copper americium telluride Cu<sub>3</sub>AmTe<sub>3</sub> (R-3, rhombohedral) by DFT-r2SCAN → Fermi-level DOS projected onto Cu 3d orbitals (per eV per Cu atom) 0.20, Fermi-level DOS projected onto Am 6d orbitals (per eV per Am atom) 0.13, Fermi-level DOS projected onto Am 5f orbitals (per eV per Am atom) 1.33, Fermi-level DOS projected onto Te 5s orbitals (per eV per Te atom) 0.009, Fermi-level DOS projected onto Te 5p orbitals (per eV per Te atom) 0.41
intermetallic Sr<sub>3</sub>Pt<sub>2</sub>Ga<sub>4</sub> (C2/m, monoclinic) by DFT-r2SCAN → Im ε<sub>inter</sub> at ħω = 3 eV 5.1, Im ε<sub>inter</sub> at ħω = 5 eV 3.9
Ca2Mg5As3N2 (I4/mmm) by DFT-r2SCAN → E<sub>form</sub> -1.02 eV/atom
intermetallic Cu<sub>7</sub>Au<sub>3</sub>Al<sub>4</sub> (C2/m, monoclinic) by DFT-r2SCAN → Im ε<sub>inter</sub> at ħω = 3 eV 13, Im ε<sub>inter</sub> at ħω = 5 eV 5.4
K2SrZnBi2 (Pmc21) by r²SCAN+rVV10 → mean K Bader volume 24.0 Å3, mean Sr Bader volume 21.5 Å3, mean Zn Bader volume 22.8 Å3, mean Bi Bader volume 54.0 Å3
intermetallic Cu<sub>8</sub>Ga<sub>2</sub>Al (C2/m, monoclinic) by DFT-r2SCAN → electronic density of states at the Fermi level N(E<sub>F</sub>) 0.27 per eV per atom
Cs3Rb2CeF9 (P-3m1) by DFT-HSE06 → computed band-gap energy 3.81 eV
RhCaSbO<sub>6</sub> (P-31c, trigonal) by DFT-r2SCAN → Drude plasma frequency 0.70 eV, r.m.s. Fermi speed 1.17 ×10⁵ m/s, ρλ 125 ×10⁻¹⁶ Ω m², plasma frequency along the direction where it is lowest 0.34 eV, Drude plasma energy (maximum over directions) 0.83 eV, figure of merit ρλ along the optimal transport axis 94.0 ×10⁻¹⁶ Ω m²
SrAmVO4 (I4mm) by r²SCAN+U → V<sub>zz</sub>(Sr) -4.24 ×10²¹ V/m², EFG asymmetry parameter η at the Sr site 0.00, Sr quadrupolar coupling constant C<sub>Q</sub> (absolute value) 31.3 MHz, maximum strontium nuclear quadrupole resonance (NQR) frequency 5.22 MHz, V<sub>zz</sub>(V) 0.03 ×10²¹ V/m²
YTa2Ru2 (I4/mmm) by DFT-r2SCAN → Fermi-level DOS projected onto Y 4d orbitals (per eV per Y atom) 0.68, Fermi-level DOS projected onto Ta 5d orbitals (per eV per Ta atom) 0.66, Fermi-level DOS projected onto Ru 4d orbitals (per eV per Ru atom) 0.32
CaAg2NiF6 (Pmmn) by r²SCAN+U shifted to the HSE06 gap → direct absorption edge (α = 1 μm⁻¹) 4.34 eV, computed onset–gap separation (E<sub>onset</sub> − E<sub>gap</sub>) 0.77 eV, direct absorption edge (α = 10 μm⁻¹) 6.01 eV, α<sub>direct</sub> at λ = 589 nm 0.00 per μm, ideal solar cell efficiency η (thickness L = 0.5 μm, direct absorption) 0.0 %
rubidium lithium protactinium telluride Rb<sub>4</sub>LiPa<sub>3</sub>Te<sub>8</sub> (R-3m, rhombohedral) by r²SCAN+rVV10 → cell volume per atom 37.3 Å^3/atom
C8H7N3O3 (Cc) by r²SCAN+rVV10 shifted to the HSE06 gap → n<sub>b</sub>(589 nm) 1.98, refractive index at 589 nm for light polarized almost perpendicular to the bc plane 2.00, 589 nm refractive index for polarization 3° off the c-axis 2.40
intermetallic Ba<sub>2</sub>RhAg (R3m, rhombohedral) by r²SCAN+rVV10 → C<sub>abs</sub>/V of a small sphere in water (400–700 nm) 24 μm²/μm³, C<sub>abs</sub>/V of a small sphere in water (700–1350 nm) 9.8 μm²/μm³
zirconium molybdenum oxide ZrMoO<sub>4</sub> (C2/m, monoclinic) by r²SCAN+U → V<sub>zz</sub>(Zr) 6.56 ×10²¹ V/m², EFG asymmetry parameter η at the Zr site 0.68, Zr quadrupolar coupling constant C<sub>Q</sub> (absolute value) 27.9 MHz, maximum zirconium nuclear quadrupole resonance (NQR) frequency 7.79 MHz, V<sub>zz</sub>(Mo) -9.31 ×10²¹ V/m², EFG asymmetry parameter η at the Mo site 0.27
NpCsSe<sub>2</sub>F (P2<sub>1</sub>/m, monoclinic) by r²SCAN+rVV10 shifted to the HSE06 gap → 589 nm refractive index along an indicatrix axis inclined at 10° to a 2.02, 589 nm refractive index for polarization 26° off the c-axis 2.29, n<sub>b</sub>(589 nm) 2.55